When Tl<sub>4</sub>BiF<sub>7</sub> (C2/m, #12) is calculated with r2SCAN+rVV10 shifted to the HSE06 gap, the absorption threshold for vertical transitions at α = 1 μm⁻¹ is 3.97 eV, the computed onset energy in excess of the band gap E<sub>g</sub> is 0.22 eV, the absorption threshold for vertical transitions at α = 10 μm⁻¹ is 4.20 eV, the direct absorption coefficient at 589 nm is 0.00 per μm and the maximum theoretical PV efficiency for a 0.5-micrometer-thick absorber (direct absorption only) is 0.0 %.

We ran r2SCAN+rVV10 shifted to the HSE06 gap on LiAsF<sub>6</sub>·3H<sub>2</sub>O (P6<sub>3</sub>mc, #186) and found that its absorption threshold for vertical transitions at α = 1 μm⁻¹ is 6.53 eV, its computed onset energy in excess of the band gap E<sub>g</sub> is 0.27 eV, its absorption threshold for vertical transitions at α = 10 μm⁻¹ is 8.92 eV, its direct absorption coefficient at 589 nm is 0.00 per μm and its maximum theoretical PV efficiency for a 0.5-micrometer-thick absorber (direct absorption only) is 0.0 %.

When SrMgPaN<sub>3</sub> (P2<sub>1</sub>/m, #11) is calculated with r2SCAN shifted to the HSE06 gap, the absorption threshold for vertical transitions at α = 1 μm⁻¹ is 3.29 eV, the computed onset energy in excess of the band gap E<sub>g</sub> is 0.21 eV, the absorption threshold for vertical transitions at α = 10 μm⁻¹ is 3.68 eV, the direct absorption coefficient at 589 nm is 0.00 per μm and the maximum theoretical PV efficiency for a 0.5-micrometer-thick absorber (direct absorption only) is 2.3 %.

We ran r2SCAN shifted to the HSE06 gap on K<sub>3</sub>ScNp<sub>2</sub>O<sub>9</sub> (P-3m1, #164) and found that its absorption threshold for vertical transitions at α = 1 μm⁻¹ is 4.05 eV, its computed onset energy in excess of the band gap E<sub>g</sub> is 0.56 eV, its absorption threshold for vertical transitions at α = 10 μm⁻¹ is 4.13 eV, its direct absorption coefficient at 589 nm is 0.00 per μm and its maximum theoretical PV efficiency for a 0.5-micrometer-thick absorber (direct absorption only) is 0.0 %.